the yttrium bismuth antimonide Y₂BiSb (R3̄m, rhombohedral) was studied in PBEsol with spin–orbit coupling, where its a-axis plasma energy equals 2.7 eV and its plasma energy along the c axis equals 2.7 eV.
Within r2SCAN, K₃VO₈C (Cm, monoclinic) is found to have a static εr of 6.7.
Within r2SCAN+rVV10, aluminum monoselenide (AlSe) (P6̄m2, hexagonal) is found to have a F_vib(50 K) of 40 meV per atom, a F_vib(100 K) of 36 meV per atom, a F_vib(200 K) of 19 meV per atom, a F_vib(298 K) of -8 meV per atom, a F_vib(600 K) of -131 meV per atom and a F_vib(1000 K) of -353 meV per atom.
Within r2SCAN, GaNaSi₂O₆ (C2/c, monoclinic) is found to have a square root of the per-axis mean-square displacement (MSD) of Na at 298 K of 0.107 Å, a square root of the per-axis mean-square displacement (MSD) of Ga at 298 K of 0.063 Å, a square root of the per-axis mean-square displacement (MSD) of Si at 298 K of 0.060 Å and a square root of the per-axis mean-square displacement (MSD) of O at 298 K of 0.077 Å.
Conduction electrons in lanthanum bismuth oxide LaBiO₄ (I4₁/a, tetragonal) was studied in HSE06 with spin–orbit coupling, where its Seebeck coefficient at room temperature and a carrier concentration of 1e+18 cm⁻³ equals -404 uV/K, its Seebeck coefficient at room temperature and a carrier concentration of 1e+19 cm⁻³ equals -213 uV/K and its Seebeck coefficient at room temperature and a carrier concentration of 1e+20 cm⁻³ equals -70 uV/K.
the rubidium iron sulfide Rb₃Fe₂S₄ (Pnma, orthorhombic) was studied in r2SCAN+rVV10, where its r.m.s. amplitude of vibration of rubidium parallel to the a axis at 298 K equals 0.141 Å, its rms vibrational amplitude of Rb in the b direction at 298 K equals 0.152 Å, its root-mean-square displacement of rubidium along the c axis at 298 K equals 0.139 Å, its r.m.s. amplitude of vibration of iron parallel to the a axis at 298 K equals 0.113 Å, its rms vibrational amplitude of Fe in the b direction at 298 K equals 0.106 Å and its root-mean-square displacement of iron along the c axis at 298 K equals 0.115 Å.
Within r2SCAN, BaNb₂O₁₁P₂ (R3̄c, rhombohedral) (evaluated at temperature T = 300 K) is found to have a phonon frequency below which 50% of the heat is carried for a grain size of 100 nm of 84 cm^-1 and a phonon frequency below which 90% of the heat is carried for a grain size of 100 nm of 418 cm^-1.
the Li-Pt-In compound Li₂PtIn (F4̄3m, cubic) was studied in r2SCAN, where its SC transition temperature (mu star = 0.10) equals 0.44 K and its SC transition temperature (mu star = 0.16) equals 0.00 K.
Within r2SCAN with spin–orbit coupling, holes in the valence band of barium silver tin sulfide BaAg₂SnS₄ (I222, orthorhombic) (remark: The undoped crystal's own electrons and holes change the coefficient by 10 μV/K or more up to 10¹⁸ per cm³ at 900 K, and the second set's often at heavier doping and lower temperature too. Those values hang on the gap, and on giving electrons and holes the same relaxation time. r2SCAN usually makes a gap too narrow. HSE06 gives these bands a gap of 1.38 eV) is found to have a peak relaxation-time-normalized power factor at room temperature of 3.0 ×10¹⁰ W/(m K² s), a peak relaxation-time-normalized power factor at 600 K of 8.2 ×10¹⁰ W/(m K² s) and a peak relaxation-time-normalized power factor at 900 K of 15 ×10¹⁰ W/(m K² s).
the K-Au compound KAu₅ (P6/mmm, hexagonal) was studied in r2SCAN, where its resistivity at room temperature with current parallel to a equals 16 micro-ohm cm and its c-axis resistivity at room temperature equals 6.8 micro-ohm cm.
Within r2SCAN, the Ba-Mg-Sn compound BaMgSn (Pnma, orthorhombic) (evaluated at temperature T = 600 K) is found to have a lattice thermal conductivity κL of 1.1 W/m-K, a kL (no isotope scattering) of 1.1 W/m-K, a κ_lat (grain size 100 nm) of 0.91 W/m-K, a phonon thermal diffusivity of 0.88 mm²/s, a CV/V of 1.26 MJ/(m³ K) and a heat-capacity-weighted phonon–phonon linewidth in per cent of frequency of 3.3.
Conduction electrons in Cu₂SrSiSe₄ (I222, orthorhombic) was studied in HSE06 with spin–orbit coupling, where its Seebeck coefficient at 900 K and a carrier concentration of 1e+18 cm⁻³ equals -516 uV/K, its Seebeck coefficient at 900 K and a carrier concentration of 1e+19 cm⁻³ equals -320 uV/K and its Seebeck coefficient at 900 K and a carrier concentration of 1e+20 cm⁻³ equals -146 uV/K.